Calculated properties

## In$_{5}$N$_{2}$PAs$_{2}$ (Cm, #8)
HISS+SOC results
m$_{e}$*: 0.05 m0

## Sr$_{3}$Ca$_{3}$GeO$_{8}$ (C2/m, #12)
vdW-DF results
m$_{e}$*: 0.46 m0

## BaAgAuSe$_{2}$ (Cmme, #67)
optPBE-vdW results
remark: doubtful
m$_{e}$*: 0.32 m0

## SrZn$_{2}$P$_{2}$ (P$\bar{3}$m1, #164)
r²SCAN results
m$_{e}$*: 0.33 m0

## Hg$_{2}$Mg$_{2}$S$_{3}$Se (Pmm2, #25)
r2SCAN+SOC results
m$_{e}$*: 0.16 m0

## ordered Rb$_{0.5}$Na$_{2.5}$P (P3m1, #156)
HSE results
m$_{e}$*: 0.13 m0

## BaSnN$_{2}$ (I$\bar{4}$2d, #122)
GGA-PBEsol results
m$_{e}$*: 0.28 m0

## In$_{3}$Ga$_{2}$Al$_{2}$As$_{7}$ (I$\bar{4}$m2, #119)
vdW-DF-cx results
remark: doubtful: the gap is so narrow that the bands may be inverted
m$_{e}$*: 0.03 m0